First-principles data

Crystal; Symmetry; Case; Method; Result; measured
NiFe; Pm-3m; at a pressure of 2.5 GPa; DFT-LDA; "average DOS within approximately ±0.2 eV of the Fermi level 1.549 states/eV per atom; electron spin polarization in an energy window around EF -83.75 %; largest atomic spin magnetic moment 2.600 μB"; Fe0.5Ni0.5 (alloy, Fm-3m) at ambient pressure: ordered moment = 2.54 μB (single crystal, for Fe, 300 K, disordered, neutron scattering)
HfVS₄; Pc; -; AM05+U; largest atomic spin magnetic moment 1.393 μB; -